GaAl5N5P (space group P3m1)
functional: DFT (r2SCAN)
density of states N(E) averaged over approximately EF ± 0.4 eV: 0.064 states/eV per atom

alpha-magnesium chloride (space group R-3m), biaxial ε∥ = +3%, (0001) plane
functional: PBE+D3(BJ)
total (electronic + ionic) dielectric constant: 5.8